Formula; System; Method; Ru-C distance in the transition state (breaking bond) [Å]; Magnitude of the transition state's imaginary frequency (rigid slab) [cm-1]; Net Bader charge on the adsorbate in the transition state [e]; Zero-point correction to the forward barrier [eV]
reaction Ru(C2H5)Cp(CO)2* → RuCp(CO)2* + C2H5* on Ru(0001) precovered with 7.5 H per nm²; periodic surface cell of 1.59 square nanometres; rev-vdW-DF2; 2.52; 350; -0.89; -0.13